1. otherwise hydrogen-saturated 2×1 silicon (001) surface, band of the umbrella of CH3 bonded to Ge (one mode per cell) at the reacting site after the step SiH3CH3(g) → SiH3* + CH3* (at neighbouring atoms of two dimers in one row (bare Ge and bare Ge)), cell covering 2.4 square nanometres: PBEsol (remark: not checked against measurements; the product may have lower forms; rough, from few k-points) infrared intensity per cell, sum of the two in-plane polarizations 6.4 km/mol
2. amorphous SiO2 surface carrying 4.1 × 10¹⁴ OH/cm², band of the rock of CH2 bonded to C and Si (mixed with the rock of CH2 bonded to two C; the lower in wavenumber of 2 such; one mode per cell) at the reacting site after the step O-H* + Si(nPr)(OMe)3 → O-Si(nPr)(OMe)2* + MeOH, cell covering 1.5 square nanometres: PBEsol (remark: not checked against measurements; one small patch, and a learned potential made the glass; the product may have lower forms; less sure, as it couples to atoms that were held; rough, from few k-points) infrared intensity per cell, sum of the two in-plane polarizations 14 km/mol